DFT results

When orthorhombic Cr2OSI2 (space group Pmm2) is calculated with LDA+U, the maximum spin magnetic moment on a single atom is 3.078 Bohr magnetons.